DFT results

Calculations on a neutral vacancy on the In sublattice (site 6 of 6) in AsIn2N (space group P1) (24-atom supercell, elemental reference states) with GGA-PBEsol (remark: doubtful: it includes the strain energy of another functional's geometry) yield a defect formation energy of 3.76 eV.
Calculations on a neutral vacancy on the Mo sublattice (next to 3 S and 3 Se) in Mo2SSe2Te (space group Pmn21) (24-atom supercell, elemental reference states) with rVV10 yield a defect formation energy of 4.57 eV.